DFT results

| Formula | Symmetry | Functional | Plasma frequency [eV] | rms electron group velocity at E$_F$ [×10⁵ m/s] | Interconnect figure of merit ρλ [×10⁻¹⁶ Ω m²] | ω$_p$,min [eV] | Largest principal value of ω$_p$ [eV] | Product of resistivity and electron mean free path along the most favourable axis [×10⁻¹⁶ Ω m²] |
|---|---|---|---|---|---|---|---|---|
| monoclinic Ni$_3$YGe$_2$ | No. 12 | r2SCAN | 2.69 | 2.93 | 21.4 | 2.38 | 3.03 | 16.6 |